Simulation summary

one Ir adatom on the Al(111) surface biaxially compressed by 1.5%
functional: r²SCAN+rVV10
ΔE for adatom–surface atom exchange: -1.804 eV